Calculated properties

ZnAlON (Pmn2₁)
functional: a fit to the RPA's screening (on r²SCAN's bands)
inverse range of the screening: 1.41 Å⁻¹

alpha-Zn₂V₂O₇
functional: a fit to the RPA's screening (on r²SCAN's bands)
inverse range of the screening: 1.33 Å⁻¹

Pb₂Bi₂Se₅ (lead bismuth selenide) (P3̄m1)
functional: a fit to the RPA's screening (on r²SCAN's bands)
inverse range of the screening: 1.17 Å⁻¹

Zn2SeS (P-4m2)
functional: a fit to the RPA's screening (on r²SCAN's bands)
inverse range of the screening: 1.26 Å⁻¹

Ag2MgGeTe4 (I-42m)
functional: a fit to the RPA's screening (on r²SCAN's bands)
inverse range of the screening: 1.12 Å⁻¹

CsAsSe2 (P21/c)
functional: a fit to the RPA's screening (on r²SCAN's bands)
inverse range of the screening: 1.14 Å⁻¹

YAgTe₂ (yttrium silver telluride) (P4̄2₁m)
functional: a fit to the RPA's screening (on r²SCAN's bands)
inverse range of the screening: 1.23 Å⁻¹

wurtzite-stannite Cu₂CdGeS₄ (Pmn2₁)
functional: a fit to the RPA's screening (on r²SCAN's bands)
inverse range of the screening: 1.27 Å⁻¹

olivine Er₂ZnS₄
functional: a fit to the RPA's screening (on r²SCAN's bands)
inverse range of the screening: 1.25 Å⁻¹

BiInS3 (P21/m)
functional: a fit to the RPA's screening (on r²SCAN's bands)
inverse range of the screening: 1.22 Å⁻¹

(SF₃)(BF₄) (Pnma)
functional: a fit to the RPA's screening (on r²SCAN's bands)
inverse range of the screening: 1.44 Å⁻¹

SrAg2Se2 (P-3m1)
functional: a fit to the RPA's screening (on r²SCAN's bands)
inverse range of the screening: 1.27 Å⁻¹

SnC₂O₄ (C2/c)
functional: a fit to the RPA's screening (on r²SCAN's bands)
inverse range of the screening: 1.32 Å⁻¹

PbBr₄ (lead bromide) (P2₁/c)
functional: a fit to the RPA's screening (on r²SCAN's bands)
inverse range of the screening: 1.13 Å⁻¹

In₂(CN₂)₃ (R3̄c)
functional: a fit to the RPA's screening (on r²SCAN's bands)
inverse range of the screening: 1.30 Å⁻¹

InSb₂Se (P1̄)
functional: a fit to the RPA's screening (on r²SCAN's bands)
inverse range of the screening: 1.13 Å⁻¹

PbCuAsO4 (P-1)
functional: a fit to the RPA's screening (on r²SCAN's bands)
inverse range of the screening: 1.29 Å⁻¹

ordered Sc₂Se₀.₅S₂.₅ (C2/m)
functional: a fit to the RPA's screening (on r²SCAN's bands)
inverse range of the screening: 1.27 Å⁻¹

RbZr2(AsO4)3 (R-3c)
functional: a fit to the RPA's screening (on r²SCAN's bands)
inverse range of the screening: 1.27 Å⁻¹

rhombohedral K₂Sn₂O₃
functional: a fit to the RPA's screening (on r²SCAN's bands)
inverse range of the screening: 1.19 Å⁻¹

Ba2La2MgTi3O12 (R-3m)
functional: a fit to the RPA's screening (on r²SCAN's bands)
inverse range of the screening: 1.44 Å⁻¹

C40 CrSi₂
functional: a fit to the RPA's screening (on r²SCAN's bands)
inverse range of the screening: 1.50 Å⁻¹

Ba₄AgAuO₆ (barium silver gold oxide) (Cmcm)
functional: a fit to the RPA's screening (on r²SCAN's bands)
inverse range of the screening: 1.34 Å⁻¹

cubic ZrO₂
functional: a fit to the RPA's screening (on r²SCAN's bands)
inverse range of the screening: 1.50 Å⁻¹